r²SCAN+rVV10 predicts that CsNdZnTe3 (space group Cmcm) (remark: 4f moments left out) has a net magnetic moment of 0.00 μB per atom.
r2SCAN predicts that Gd12Ru2Cu3Ag2 (space group Imm2) (remark: the magnetic order is undecided) has a net magnetic moment of 4.85 μB per atom.
r²SCAN+rVV10 gives CsSbS2 (space group C2/c) a net magnetic moment of 0.00 μB per atom.
r2SCAN predicts that TiNbAl (space group P63/mmc) has a net magnetic moment of 0.00 μB per atom.
r2SCAN gives CuNi2TeO6 (space group P1) (remark: the magnetic order is undecided) a net magnetic moment of 0.00 μB per atom.
r2SCAN predicts that W2Re4B3 (space group Ibam) has a net magnetic moment of 0.00 μB per atom.
r2SCAN predicts that Ni3ZnB2 (space group C2/m) has a net magnetic moment of 0.00 μB per atom.
r2SCAN predicts that Li3Cu3V2O8 (space group C2/c) has a net magnetic moment of 0.00 μB per atom.
r²SCAN+rVV10 predicts that CsInSn2Br6 (space group Pmc2_1) has a net magnetic moment of 0.00 μB per atom.
r2SCAN gives BaAu2(CN)4 (space group I4/mmm) a net magnetic moment of 0.00 μB per atom.
r2SCAN gives FeGe3O7(OH) (space group Pm) a net magnetic moment of 0.00 μB per atom.
r2SCAN predicts that AgCrS2 (silver chromium disulfide) (space group R3m) has a net magnetic moment of 0.00 μB per atom.
r²SCAN+rVV10 predicts that TeI2 (space group Pbca) has a net magnetic moment of 0.00 μB per atom.
vdW-DF-cx gives LuHBr2 (space group R3m) a net magnetic moment of 0.00 μB per atom.
r²SCAN+U gives Ag2MnV2O8 (space group P1) a net magnetic moment of 0.00 μB per atom.
PBE predicts that Cs2LiGdBr6 (space group Fm-3m) has a net magnetic moment of 0.70 μB per atom.
r2SCAN gives In3GaP4 (space group I-42m) a net magnetic moment of 0.00 μB per atom.
r2SCAN predicts that AsSeI (space group P3m1) has a net magnetic moment of 0.00 μB per atom.
r2SCAN predicts that KLiP2O6 (space group P21) has a net magnetic moment of 0.00 μB per atom.
r²SCAN+rVV10 gives NbTeSeBr2 (space group C2/m) a net magnetic moment of 0.00 μB per atom.
r2SCAN predicts that LiBe(SO4)F (space group P21) has a net magnetic moment of 0.00 μB per atom.
r2SCAN gives TiVO3 (space group R3c) a net magnetic moment of 0.00 μB per atom.
r2SCAN predicts that CaPa2As4 (space group I-42d) has a net magnetic moment of 0.00 μB per atom.
PBE predicts that BeSiB2P4 (space group I-4) has a net magnetic moment of 0.00 μB per atom.
r2SCAN predicts that CsIn2SbO6 (space group C2/m) has a net magnetic moment of 0.00 μB per atom.
r2SCAN gives ScZrAs (space group I4/mmm) a net magnetic moment of 0.00 μB per atom.
PBE predicts that SmPtSn (space group P-62m) (remark: 4f moments left out) has a net magnetic moment of 0.00 μB per atom.
PBE gives LiMg2Ge (space group Fm-3m) a net magnetic moment of 0.00 μB per atom.
PBE predicts that Cs2Fe2WO7 (space group C2) has a net magnetic moment of 0.00 μB per atom.
rev-vdW-DF2 gives ordered Zr0.5Ti0.5Cl (space group P3m1) a net magnetic moment of 0.00 μB per atom.
r2SCAN predicts that Lu3NiPd2In3 (space group P-62m) has a net magnetic moment of 0.00 μB per atom.
r2SCAN predicts that V9Ir3Si4 (space group I-42m) has a net magnetic moment of 0.00 μB per atom.